| Crystal | Case | Functional | Remark | Result |
|---|---|---|---|---|
| Al(CH3)2Cp adsorbed on Al-terminated Al3Ta(110) | - | r2SCAN+rVV10//rev-vdW-DF2 | the same calculation in rev-vdW-DF2 missed its lab check; some starts fell apart, so it may be short-lived | formation energy (against Al(CH3)2Cp(g)) -1.68 eV; formation energy w.r.t. Al(s) + CH₄(g) + H₂(g) 6.20 eV |
| α-quartz SiO2(0001) with 9.7 geminal silanols per nm², after replacing 0.7 OH per nm² by Cl | 1.44 nm² cell | r2SCAN+rVV10 | - | mean Bader charge before modification of surface Si bonded to 1 Cl of the added atoms 3.35 e; average Bader charge on surface Si atoms with 1 added Cl, after surface modification 3.29 e; avg. Si-O back bond length, surface before modification, intact bonds, surface Si with 1 added Cl 1.620 Å; average length of the unbroken Si–O back bonds after surface modification, for surface Si atoms with 1 added Cl attached 1.612 Å |
| m-hafnium(IV) oxide | F(O)–Hᵢ center, on the O site with 3 Hf neighbours at a mean 2.08 Å, net spin 0 μB at charge 0 and 1 μB at charge -1 | r2SCAN meta-GGA | one charge is never the lowest (negative U); one charge would lose its carrier to a band | total mass-weighted distortion ΔQ (0/-1) 2.07 amu^½ Å; maximum atomic displacement between charge states 0 and -1 0.18 Å |
| 2H-phase MoSe₂ (P63/mmc) with 3.12% V-for-Mo substitution (dopant concentration 5.0×10²⁰ cm⁻³) | bulk layered crystal, periodic array of neutral dopants, at the undoped r2SCAN+rVV10 lattice, no spin-orbit coupling | r2SCAN on r2SCAN+rVV10 geometries | not checked against measurements; the sampled k-points may miss some valleys | depth of the Fermi level below the VBM 0.202 eV; conduction band edge energy measured from the Fermi level 1.167 eV |
| reduced-density amorphous InGaZnO₄ (ρ = 5.24 g cm⁻³) | Zn atom (bonded to 3 O; 3.21 Å from the defect) at an O vacancy holding two H (charge 0; as two H on metals; the missing O was bonded to 1 In, 1 Ga and 1 Zn; nearest metals Ga at 1.7 Å, Zn at 1.8 Å, In at 2.7 Å, Zn at 2.8 Å and In at 3.5 Å) | r2SCAN meta-GGA | such values missed their lab check; a learned potential made the glass | ⁶⁷Zn quadrupolar coupling constant C_Q 52.1 MHz; η (EFG) 0.19 |
| pristine Ru(0001) | reaction RuCp2 → C10H9Ru* + H* (by C-H scission; RuCp2 = bis(cyclopentadienyl)ruthenium) at a full inhibitor layer of acetic acid (bound by AcOH → C2H3O2* + ½ H2; 7.6 per nm²), 1.57 nm² cell, gas at 10 Pa | transition-state theory on rev-vdW-DF2//r2SCAN+rVV10 | not checked against measurements; from a constrained structure, not a true saddle; the final products' energy is unknown; the inhibitors move aside, over an unknown barrier; with estimated vibrations | log10 of the net turnover frequency in s⁻¹ at 150 °C, neglecting competing reactions -72.7; log10 of the net turnover frequency in s⁻¹ at 250 °C, neglecting competing reactions -58.9; log10 of the net turnover frequency in s⁻¹ at 350 °C, neglecting competing reactions -49.5 |
| bare Mo(110) surface | reacted NF3 (split into N (on Mo) and 3 × F (on Mo)), coverage 0.89 per nm² | r2SCAN on r2SCAN+rVV10 geometries | other products may be lower | work function after adsorption 4.76 eV |
| clean TiN(100) | Cl atom (in Cl4Mo; bonded to Mo, and to Ti of the surface; one of 4 alike) of the adsorbed product of the step MoCl5 → MoCl4* + Cl*, coverage 0.86 per nm² | RPBE ΔSCF on r2SCAN+rVV10 geometries | its lab check passed, but had no case like this; the product may have lower forms | Fermi-referenced Cl 2p3/2 XPS binding energy calibrated to a single measured peak 198.90 eV |